| Crystal | Space group | System | Method | Result |
|---|---|---|---|---|
| MgLaLuO4 | Aem2 | at 6 GPa | AM05 | calculated band gap E_g 3.87 eV |
| NiPtCuAl3 | Pmm2 | at 2.5 GPa | HSE | electronic density of states near the Fermi level (within about 0.2 eV) 0.271 states/eV per atom |
| SrIn₂O₄ (strontium indium oxide) | R-3m, no. 166 | - | HSE06+D3 | C33 223.8 GPa; C44 40.58 GPa; Poisson's ratio (Voigt–Reuss–Hill average) 0.351 |
| CaAl2Te4 | P-42m | - | r²SCAN | conduction-band effective mass 0.23 m_e |